First-principles data

adsorbed IrF6 on Ir(211) by RPBE//rev-vdW-DF2 (remark: the same calculation in rev-vdW-DF2 missed its lab check on binding energies; some starts fell apart, so it may be short-lived) => adsorption free energy in the harmonic approximation at 200 °C and 10 Pa -0.51 eV, adsorption free energy in the harmonic approximation at 300 °C and 10 Pa -0.26 eV, adsorption free energy in the harmonic approximation at 400 °C and 10 Pa -0.01 eV
reaction NH* + O* → OH* + N* on Si-terminated CoSi2(111) by harmonic transition-state theory on rev-vdW-DF2 (remark: this method missed its lab check on barriers; the surface itself rearranges) => log10 of the reverse rate coefficient in s⁻¹ per surface site at 300 °C, for unit coverages of the reacting species 10.8
cubic strontium titanate, substitutional Ni impurity at the Ti site (Ni_{Ti}), Δμ_i = 0 for all elements, relative to the elemental phases by rev-vdW-DF2 with HSE06 band edges (remark: not checked against measurements) => defect formation energy E^f for a mid-gap Fermi level 7.92 eV, preferred defect charge q with the electron chemical potential at mid-gap -2 e
bare Cu(111), reaction Hf(NMe2)4 → C8H23HfN4* + H* (by C-H scission; Hf(NMe2)4 = tetrakis(dimethylamido)hafnium) at a full inhibitor layer of 3-hexyne (bound by hexyne → C6H9* + ½ H2; 2.7 per nm²), 1.48 nm² cell, gas at 10 Pa by transition-state theory on rev-vdW-DF2//r2SCAN+rVV10 (remark: not checked against measurements; an unconfirmed saddle; the inhibitors move aside, over an unknown barrier; with estimated vibrations) => Arrhenius E_a of the reaction from the adsorbed state at 250 °C 1.51 eV, log10 k_fwd (k_fwd in s⁻¹, adsorbed reactant) at 250 °C -4.6, log10 of the reaction probability at 250 °C -19.5
the gas-phase reaction In(dmamp) → In + dmamp, dmamp: 1-dimethylamino-2-methyl-2-propoxo by a collision-limit estimate on ωB97M-V//PBE0-D3(BJ) (remark: not checked against measurements; spin-orbit coupling is treated only roughly) => log10 of the upper-bound first-order rate constant (s⁻¹) in the high-pressure limit at 200 °C -23.4, log10 of the upper-bound first-order rate constant (s⁻¹) in the high-pressure limit at 300 °C -16.3, log10 of the upper-bound first-order rate constant (s⁻¹) in the high-pressure limit at 400 °C -11.3
gas-phase reaction Ta(NtBu)(OMe)3 → Ta(NtBu)(OMe)2 + OMe by PBE0-D3(BJ) (remark: not checked against measurements) => bond dissociation energy at 298 K (as an enthalpy) 453.6 kJ mol⁻¹, ΔS of reaction at T = 298 K and p = 1 bar 208 J/(mol K)
orthorhombic (oIII, Pca2_1) HfO2 with 3.12% of its oxygen sites left vacant without charge compensation, (001) film at 0% biaxial strain, Hf32O62 cell, uniform polarization reversal with the polar and spacer layers swapping roles by r2SCAN+rVV10 (remark: this method missed its lab check; real films switch at far lower fields) => intrinsic coercive field from the maximum slope of the switching path, forward 18.6 MV/cm, homogeneous-switching coercive field from the path's steepest slope, backward 15.3 MV/cm
4H-silicon carbide, substitutional Ga impurity at the Si site (Ga_{Si}), 4H polytype, charge 0, spin 1/2, on the hexagonal site of Si, about C1 symmetry, nucleus: Si with 4 C at 1.85 to 1.89 Å, 1.85 Å from the atom with the most spin by DFT-HSE06 (remark: the isotropic part lacks core polarization) => smallest-magnitude principal value of the ²⁹Si hyperfine tensor 15.6 MHz, ²⁹Si A-tensor principal component of second-largest magnitude 16.1 MHz, ²⁹Si HF tensor principal value A_ii (largest in magnitude) 16.7 MHz
pair of neutral F and K atoms in vacuum, most stable electronic state found by scalar-relativistic r2SCAN => ΔE from the lowest to the next-lowest electronic configuration found at R = 0.125 Å 0.34 eV, ΔE from the lowest to the next-lowest electronic configuration found at R = 0.15 Å 0.79 eV, ΔE from the lowest to the next-lowest electronic configuration found at R = 0.2 Å 0.83 eV, ΔE from the lowest to the next-lowest electronic configuration found at R = 0.25 Å 0.63 eV, ΔE from the lowest to the next-lowest electronic configuration found at R = 0.3 Å 0.98 eV, ΔE from the lowest to the next-lowest electronic configuration found at R = 0.4 Å 0.94 eV
P42/nmc tetragonal Hf0.5Zr0.5O2 containing 6.25% silicon on the metal sites, lattice-matched to the polar phase's (001) plane under 0% biaxial strain, own minimum-energy orientation, cation disorder from a single Hf15Zr15Si2O64 SQS by r2SCAN+rVV10 (remark: the tetragonal cell is distorted, and is tetragonal only on average) => cell volume normalized per cation site 33.46 Å3, mean in-plane stress (tensile positive) 0.4 GPa
TaCl5 over chlorinated rutile TiO2(110) bearing Cl at 2.6 nm⁻² in terminal and 2.6 nm⁻² in bridging sites, coverage 0.87 × 10¹⁴ cm⁻², molecular state by ωB97M-V//r2SCAN+rVV10 (remark: not checked against measurements; depends on the slab's thickness) => adsorbate binding energy E_b (more negative = stronger binding) -1.16 eV
distorted cubic TaN(100) without adsorbates, surface Ta atom (bonded to H and 5 N, and to Si of the adsorbate; 0.4 Å below the adsorbate-free surface's top heavy atom) beside reacted SiH3(NiPr2) (split into C6H16NSi (on N and Ta) and H (on Ta)), surface coverage 0.65 nm⁻² by RPBE ΔSCF on r2SCAN+rVV10 geometries (remark: its lab check passed, but had no case like this; the thin slab distorts; the surface is metastable, as it has a lower form; the slab is probably too thin, so it may be 0.4 eV off; its calibration, in a metal, may not carry over; other products may be lower) => Fermi-referenced Ta 4f7/2 XPS binding energy calibrated to a single measured peak 23.54 eV